## FeGa2Sn (P-1)
r2SCAN results
remark: the magnetic order is undecided
net magnetic moment: 0.61 μB/atom

## monoclinic Ru5Co2 (#8)
r2SCAN results
formation energy: 0.03 eV/atom